Simulation summary

1. Mg monomer on Co(0001): RPBE nearest-neighbor Co distance at the lowest-energy site 2.61 Å, vertical adatom height in the most favourable adsorption site, referenced to the clean surface's outermost atom 2.15 Å, q_Bader at the most stable adsorption site 1.03 e, size of the adatom's Hirshfeld spin moment at its lowest-energy binding site 0.02 μ_B, energy in the hcp hollow less that in the fcc hollow 0.022 eV
2. gaseous SiH2F2⁻, doublet, anion of: difluorosilane: ωB97X-D3(BJ) (remark: the ion is at best metastable) Hirshfeld charge on Si -0.02 e, q_Hirshfeld per H atom -0.15 e, q_Hirshfeld per F atom -0.34 e, Hirshfeld spin population on the Si atom 0.73, spin population (Hirshfeld) of each hydrogen atom 0.03, spin population (Hirshfeld) of each fluorine atom 0.10
3. InGaZnO4 (amorphous, quench rate = 270 K/ps), Ga atom (neighbours O at 1.83, 1.85, 1.87 and 1.93 Å; nearest metal Zn at 3.19 Å; 2.29 Å from the defect) at interstitial H (charge 0; as H on metal; nearest metals Zn at 1.8 Å, Ga at 2.3 Å, Zn at 2.4 Å, Ga at 2.5 Å and Ga at 3.3 Å): HSE06 on r²SCAN geometries (remark: a learned potential made the glass; the structure isn't a minimum in HSE06; this form is never the stable one in HSE06) s-projected atomic spin population (PAW sphere) -0.003 electrons, on-site p spin magnetisation within the PAW radius -0.005 electrons, d spin density integrated over the atom's PAW sphere 0.001 electrons
4. α-cristobalite SiO2 (101) with silanol number α_OH = 4.9 nm⁻² (single silanols), Cl atom (in Cl3HHfLaO2; bonded to Hf; one of 2 alike) of the adsorbed product of the step La-O-H* + HfCl4 → La-O-HfCl3* + HCl (earlier: LaCp3 binds at O-H and loses Cp as CpH, then H2O replaces the grafted group's Cp with OH, releasing CpH (twice)), adsorbate coverage of 0.61 per nm²: PBEsol ΔSCF on r²SCAN+rVV10 geometries (remark: not checked against measurements; the product may have lower forms) Cl 2p3/2 XPS chemical shift referenced to the Cl atom bonded to Hf in the free HfCl4 molecule -1.60 eV
5. CH2OH adsorbed on Ru(10-15): rev-vdW-DF2 (remark: this method missed its lab check) formation energy relative to CH4(g), H2O(g) and H2(g) 0.36 eV
6. hydrogenated silicon nitride glass (SiN:H, H atomic fraction 20%) represented by Si44N62H26, reaction Si-H + CH3OH → Si-OCH3 + H2 of one molecule with one Si-H bond, averaged over 3 representative bonds: r²SCAN+rVV10 (remark: this method missed its lab check on reaction energies; the glass is a bond-switching model) reaction energy E_rxn (w.r.t. the isolated molecule and bare glass, by-product outgassed, negative if downhill) -0.62 eV
7. NH2/NH-terminated amorphous Si3N4 (4.3 NH2/nm², 4.3 NH/nm²), reaction N-H* + HfCp(OMe)3 → N-Hf(C5H5)(OMe)2* + MeOH (HfCp(OMe)3 = (cyclopentadienyl)trimethoxohafnium), lateral cell area: 1.16 nm²: optB88-vdW//r²SCAN+rVV10 (remark: r2SCAN+rVV10 missed its lab check on barriers; its edge-sharing tetrahedra may be unusually reactive; one patch of a glass that a learned potential made; the slab has a lower form) activation energy E_a referenced to the adsorbed state 0.69 eV, apparent barrier (transition state vs. separated reactants) -0.62 eV
8. bare TiN(100) surface, reaction Ru(EtCp)2 → C14H17Ru* + H* (by C-H scission, on the surface's metal atoms; Ru(EtCp)2 = bis(ethylcyclopentadienyl)ruthenium) at a full inhibitor layer of CF3COOH (bound by CF3COOH → C2O2F3* + ½ H2; 5.6 per nm²), lateral cell area: 1.78 nm²: rev-vdW-DF2//r²SCAN+rVV10 (remark: not checked against measurements; from a constrained structure, not a true saddle) apparent barrier (transition state vs. separated reactants) 3.80 eV, activation energy E_a referenced to the adsorbed state 4.50 eV, ΔE_TS, inhibited minus uninhibited surface, each at its best site 3.32 eV
9. monoclinic ZrO2 (P21/c), C at the O position, charge -2, on the O site with 4 Zr at 2.15 to 2.27 Å, atom: O with 3 Zr at 2.01 to 2.19 Å, 2.6 Å from the defect: r2SCAN net Bader charge on O in the ground state -1.29 e, Bader charge difference Δq of O (defective minus pristine crystal) 0.01 e
10. amorphous HfO2 with 6.7 OH groups/nm², C atom (bonded to 2 H, O and C) of intact adsorbed BuOH, adsorbate coverage of 0.84 per nm²: r²SCAN ΔSCF on r²SCAN+rVV10 geometries (remark: not checked against measurements; one small patch, and a learned potential made the glass) core-level C 1s binding-energy shift (relative to C bonded to 2 H, O and C in gaseous BuOH) -0.73 eV, initial-state part of the C 1s shift (relative to C bonded to 2 H, O and C in gaseous BuOH) 0.48 eV, final-state (screening) part of the C 1s shift (relative to C bonded to 2 H, O and C in gaseous BuOH) -1.21 eV
11. (allyl)(cyclopentadienyl)palladium adsorbed on hydroxylated α-Al2O3(0001), with 15.3 bridging OH per nm², adsorbed as the whole molecule, 0.73 per square nanometre: RPBE-D3//r²SCAN+rVV10 (remark: not checked against measurements) adsorption energy (negative if bound) -0.93 eV
12. monoclinic Ni4B3, geometry optimized at the r²SCAN level, axis convention b < a < c: r2SCAN ρλ (constant λ, from direction-averaged σ) 16.1 ×10⁻¹⁶ Ω m²